At the DFT-r2SCAN level, LaMg2PtSn [I4mm] shows an interband part of Im ε(ω) at a photon energy of 3 eV of 8.4 and an interband part of Im ε(ω) at a photon energy of 5 eV of 7.1.
According to DFT-r2SCAN, BiSc2MoO8 [Cmmm] has an interband part of Im ε(ω) at a photon energy of 3 eV of 2.7 and an interband part of Im ε(ω) at a photon energy of 5 eV of 2.5.
At the DFT-r2SCAN level, MoRuRhIr [Pmmm] shows an interband part of Im ε(ω) at a photon energy of 3 eV of 30 and an interband part of Im ε(ω) at a photon energy of 5 eV of 7.7.
At the DFT-r2SCAN level, FeB-type thorium monosilicide shows an interband part of Im ε(ω) at a photon energy of 0.5 eV of 71, an interband part of Im ε(ω) at a photon energy of 0.75 eV of 55, an interband part of Im ε(ω) at a photon energy of 1 eV of 48, an interband part of Im ε(ω) at a photon energy of 1.25 eV of 36, an interband part of Im ε(ω) at a photon energy of 1.5 eV of 32 and an interband part of Im ε(ω) at a photon energy of 2 eV of 21.